Within HSE06-D3(BJ), the band of the antisymmetric Si-O stretch of OH bonded to Si (mixed with the bend of OH bonded to Si; Si-O stretch of OH bonded to Si; one mode per cell) on a-SiO₂ (4.1 OH/nm²) (in-plane cell area of 1.5 nm²) (remark: one small patch, and a learned potential made the glass) is found to have a ⟨d⟩ of the stretching bonds of 1.602 Å.